Calculated properties

When the band of the O-H stretch of hydrogen-bonded OH bonded to Si (one mode per cell) at the reacting site after the step O-H* + Hf(MeCp)2Me(OMe) → O-Hf(MeCp)2Me* + MeOH on α-cristobalite SiO2(101) slab bearing 4.9 single silanols (≡Si-OH) per square nanometer of surface (cell covering 1.6 square nanometres) is calculated with r2SCAN+rVV10 (remark: the product may have lower forms), the bond length averaged over the stretching bonds is 0.971 Å, the interatomic force constant along the bond axis, from the Cartesian Hessian is 44.2 eV/Å² and the length of the H···C hydrogen bond is 2.19 Å.